| Crystal | Symmetry | System | Method | Remark | Swap energy ΔE_swap for two nearby atoms [eV] |
|---|---|---|---|---|---|
| cubic NiS2 | - | interchange of one Ni atom and one S atom, charge: 0 | DFT-r2SCAN | - | 4.45 |
| Ti2GaC MAX phase | - | interchange of one Ga atom and one Ti atom, charge: 0 | DFT-r2SCAN | - | 4.50 |
| Sr2Ta2O7 | Cmc21 | Sr and Ta on each other's sites, charge: 0 | DFT-r2SCAN | - | 3.95 |
| orthorhombic MgB2C2 | Cmce | interchange of one B atom and one Mg atom, charge: 0 | DFT-r2SCAN | ends as another defect, in which an exchanged atom lies far from the site that it was given | 5.36 |
| trigonal GeSiO4 | P3121 | interchange of one Ge atom and one Si atom, charge: 0 | DFT-r2SCAN | - | -0.03 |
| rock-salt YN | Fm-3m | N and Y on each other's sites, charge: 0 | DFT-r2SCAN | ends as another defect, in which an exchanged atom lies far from the site that it was given | 17.19 |
| stannite Ag2ZnSnS4 | - | interchange of one Ag atom and one Zn atom, charge: 0 | DFT-r2SCAN | - | 0.38 |
| GaAlSb2 | I-42d | Al and Ga on each other's sites, charge: 0 | r2SCAN+rVV10 | - | -0.01 |
| Ruddlesden-Popper Ba2ZrO4 | I4/mmm | interchange of one Ba atom and one Zr atom, charge: 0 | DFT-r2SCAN | - | 5.22 |
| Ca3SbO6 | R-3 | Ca and Sb on each other's sites, charge: 0 | DFT-r2SCAN | - | 1.87 |
| β-TeO2 | Pbca | interchange of one O atom and one Te atom, charge: 0 | r2SCAN+rVV10 | ends as another defect, in which an exchanged atom lies far from the site that it was given | 6.29 |
| cubic In8As7P | F-43m | interchange of one As atom and one In atom, charge: 0 | r2SCAN+rVV10 | - | 2.72 |
| hexagonal CaRh3B2 | P6/mmm | interchange of one B atom and one Ca atom, charge: 0 | DFT-r2SCAN | ends as another defect, in which an exchanged atom lies far from the site that it was given | 5.14 |
| zincblende InAs | - | interchange of one As atom and one In atom, charge: 0 | r2SCAN+rVV10 | - | 2.60 |
| inverse spinel Zn2SnO4 | Imma | interchange of one Sn atom and one Zn atom, charge: 0 | DFT-r2SCAN | - | 0.49 |
| monoclinic CaGe2O5 | - | interchange of one Ca atom and one Ge atom, charge: 0 | DFT-r2SCAN | - | 4.90 |